First-principles data

* SiO$_{2}$(101) (α-cristobalite, single SiOH: 4.9 nm⁻²), surface O atom (bonded to Si, and to Al of the adsorbate; 0.4 Å below the adsorbate-free surface's top heavy atom) beside the adsorbed product of the step O-AlCl2* + H2O → O-AlCl(OH)* + HCl (earlier: AlCl3 monomer binds at O-H and loses Cl as HCl), at a coverage of 0.61/nm²: PBEsol ΔSCF on r2SCAN+rVV10 geometries (remark: its lab check passed, but had no case like this; the product may have lower forms) O 1s core-level binding energy (CLBE, from the surface's pre-adsorption vacuum level, aligned to one measured peak) 537.10 eV, O 1s binding energy shift relative to the substrate peak -0.84 eV
* hydroxylated (-111) surface of monoclinic HfO$_{2}$ with 2.3 terminal and 2.3 bridging OH groups per nm², O atom (in CH3O3S; bonded to S, and to Hf of the surface; one of 2 alike) of the adsorbed product of the step OH* + MeSO3H → O3SMe* + H2O, at a coverage of 0.76/nm²: HSE06 ΔSCF on r2SCAN+rVV10 geometries (remark: its lab check passed, but had no case like this; the product may have lower forms) O 1s core-level binding energy (CLBE, from the surface's pre-adsorption vacuum level, aligned to one measured peak) 537.47 eV, O 1s binding energy shift relative to the substrate peak 2.27 eV